MACE-MPA-0 (machine-learned potential) gives BaLi$_{2}$O$_{2}$ (space group I4$_{1}$/amd, No. 141) an E$_{f}$ of -2.0 eV atom⁻¹. GAM predicts that Bi$_{2}$WO$_{6}$ (space group Aea2, No. 41) (-3% equibiaxial strain in (001)) has an electron band mass of 1.25 m0. HSE06 gives Nb3W3Mo2 (space group Cmm2) (+1% uniaxial strain along [100]) a calculated band gap of 0.0 eV. HSE06 gives HfSn$_{2}$PtS$_{8}$ (space group C2/m, No. 12) a calculated lowest direct bandgap of 1.692 eV. LDA gives LuGaB$_{2}$O$_{6}$ (space group R$\bar{3}$, No. 148) (remark: doubtful: it includes the strain energy of another functional's geometry) an E$_{f}$ of -2.9 eV atom⁻¹. PET-MAD-S 1.6 (machine-learned potential) gives AuHg$_{2}$GaS$_{4}$ (space group I$\bar{4}$2m, No. 121) an E$_{f}$ of -0.3 eV atom⁻¹. r²SCAN gives TiNiSi$_{3}$ (space group Cmmm, No. 65) a ρ of 4.482 g/cc, an average nearest-neighbour interatomic distance of 2.281 angstrom, a cell length a of 3.824 angstrom, a b of 20.08 angstrom, a unit-cell parameter c of 3.682 angstrom and an average Ti-site bond length (14 nearest neighbors) of 2.894 angstrom. TM predicts that Ti3AlC2 (space group P63/mmc) (-3% biaxial strain in the (11-20) plane) has a volume per atom of 12 Å³ per atom. GFN1-xTB (tight binding) gives 3R-WS$_{2}$ (applied [1$\bar{1}$00]–[11$\bar{2}$0] shear of +3%) (remark: doubtful) an electron band mass of 0.88 m0. HSE06 predicts that Sn5Si10C (space group P3m1) has a calculated band gap of 0.0 eV. MACE-MPA-0 (machine-learned potential) predicts that BaCe$_{2}$O$_{4}$ (space group Cmcm, No. 63) has a volume per atom of 18 Å³ per atom. MACE-MPA-0 (machine-learned potential) gives Ca$_{2}$Ni$_{3}$CuSnSi (space group P3m1, No. 156) a bulk modulus B$_{0}$ of 64 GPa.